Task: estimate the DD-r²SCAN result for a rhenium-on-silicon substitution in beta-silicon nitride (P63/m) (net magnetization 1 μB (q = +2), 2 μB (q = +1)) (remark: such barriers missed their lab check, and real ones can be far lower).
Answer: classical capture barrier from the configuration-coordinate curves (hole capture at charge +1) 0.04 eV and Marcus capture barrier (hole capture at charge +1) 0.03 eV